Task: estimate the DFT (r2SCAN) result for the Cs₂SnO₃ (010) surface (space group C2/m).
Answer: valence band maximum below the vacuum level 5.03 eV

Q: What does DFT (r2SCAN) give for the Li₂CaTiO₄ (001) surface (space group I-42m)?
A: The valence band maximum below the vacuum level is 5.30 eV.

Q: What does DFT (r2SCAN) give for the Ba₄In₆O₁₃ (100) surface (space group Iba2)?
A: The valence band maximum below the vacuum level is 5.51 eV.

Task: estimate the r2SCAN+rVV10 result for the Cu₂VTe₂ (10-11) surface (space group R-3m).
Answer: valence band maximum below the vacuum level 4.62 eV

Task: estimate the DFT (r2SCAN) result for the BiNbO₄ (010) surface (space group Pnna).
Answer: valence band maximum below the vacuum level 5.57 eV

Q: What does r2SCAN+U give for the Ag₃Cu₈AuO₆ (20-1) surface (space group C2/m)?
A: The valence band maximum below the vacuum level is 5.56 eV.

Task: estimate the r2SCAN+rVV10 result for the (102) surface of AgMg2AlSe4 (space group I-42m).
Answer: valence band maximum below the vacuum level 5.81 eV

Task: estimate the DFT (r2SCAN) result for the Ba₂YAlO₅ (101) surface (space group P2₁/m).
Answer: valence band maximum below the vacuum level 3.42 eV

Task: estimate the r2SCAN+rVV10 result for the BaAg₂(O₂)Br₂ (001) surface (space group I4/mmm).
Answer: valence band maximum below the vacuum level 5.31 eV

Q: What does DFT (r2SCAN) give for the Ca₂OCl₂ (100) surface (space group P2₁/c)?
A: The valence band maximum below the vacuum level is 6.13 eV.

Task: estimate the DFT (r2SCAN) result for the LaSiAsP₂ (110) surface (space group Pna2₁).
Answer: valence band maximum below the vacuum level 4.40 eV

Task: estimate the DFT (r2SCAN) result for the PbPt₂S₃ (001) surface (space group P4₁2₁2).
Answer: valence band maximum below the vacuum level 5.43 eV

Q: What does r2SCAN+rVV10 give for the K₂BaMo₂O₈ (0001) surface (space group R-3m)?
A: The valence band maximum below the vacuum level is 5.80 eV.

Q: What does r2SCAN+rVV10 give for the Na₄UO₅ (110) surface (space group I4/m)?
A: The valence band maximum below the vacuum level is 4.47 eV.

Q: What does DFT (r2SCAN) give for the (102) surface of Be2SeS (space group I-42d)?
A: The valence band maximum below the vacuum level is 6.48 eV.

Q: What does DFT (r2SCAN) give for the Pb₂AlTaO₆ (100) surface (space group Fm-3m)?
A: The valence band maximum below the vacuum level is 5.51 eV.